Simulation summary

HSE06 hybrid DFT gives Cl2 La2 O1 Pb2 S3 [Pm] (remark: doubtful: the cell and its end members may not have kept one structure) an energy of mixing from LaPbO2Cl and LaPbS2Cl in the P21/m structure of 14.04 meV/atom.